Simulation summary

| Compound | Space group | Functional | Remark | Electronic thermal conductivity by Wiedemann Franz at 300 K [W/(m K)] | Bulk over shear modulus | Longitudinal sound speed [km/s] | Transverse sound speed [km/s] | Mean sound speed [km/s] | Debye temperature [K] | Minimum lattice thermal conductivity [W/(m K)] |
|---|---|---|---|---|---|---|---|---|---|---|
| Al₆Ga₂Co | No. 189 | r2SCAN | metallic, and in good metals electrons carry most of the heat | 36 | 2.01 | 5.81 | 3.18 | 3.55 | 422 | 1.1 |